DFT results

SrCu2GeO4 in P3221
functional: MS0
calculated band-gap energy: 0.76 eV

C18H12N4 in P-1, under an applied pressure of 1.5 GPa
functional: MVS
remark: doubtful
directional harmonic mean hole mass ⟨1/mh*⟩⁻¹: 0.670 mₑ

Sr2LuSbO6 in C2/m
functional: AM05
remark: doubtful: it includes the strain energy of another functional's geometry
ΔHf: -2.77 eV/atom

PtZrSnSe6 in P312
functional: rev-vdW-DF2
electron band mass: 0.54 mₑ

V2Mn2C3 in C2/m
functional: PET-OMat-S (machine-learned potential)
lowest ω_opt(Γ) (< 0 if imaginary): 217.1 cm-1

Y2PtAuGa4Al8 in I4/mmm
functional: r²SCAN
ΔHf: -0.60 eV/atom

C14H14N4O6 in P-1
functional: r2SCAN+D3(BJ)
electron band mass: 4.30 mₑ

IrNi3Ge2Si2 in Pm, -2.4% strain applied along the [001] axis
functional: GGA-PBEsol
volume: 13.0 Å³/atom

K2NiF4-type Ca2SiO4 in I4/mmm
functional: DSH
calculated band-gap energy: 7.81 eV

Zn3CdHgSeTe4 in Pm, +3% strain applied along the [010] axis
functional: GGA-PBEsol
volume: 29.6 Å³/atom

Cu3NiAl6 in Amm2
functional: HSE
calculated band-gap energy: 0.00 eV

ScTi3Bi2P2 in P-6m2, 28% unlike-species pairs, P3m1 ordering
functional: GGA-PBEsol
elastic Debye temperature θD: 316.4 K

AgRa2ReO6 in Fm-3m
functional: GGA-PBEsol
VRH Poisson's ratio: 0.376
longitudinal wave velocity of the polycrystalline aggregate: 3.910 km/s
vt (polycrystal): 1.743 km/s
elastic Debye temperature θD: 236.1 K

Cd2Bi2O7 in C2/m
functional: r²SCAN
volume: 16.6 Å³/atom

Al2TeO6 in P-31m
functional: PET-OMat-S+D3(BJ) (machine-learned potential)
lowest ω_opt(Γ) (< 0 if imaginary): 259.8 cm-1

orthorhombic strontium molybdate(IV), biaxial ε∥ = +1.6%, (001) plane
functional: PET-OMAD-S (machine-learned potential)
E_strained − E_unstrained: 5.026 meV atom⁻¹
average in-plane stress (σxx + σyy)/2 (tensile > 0): 4.080 GPa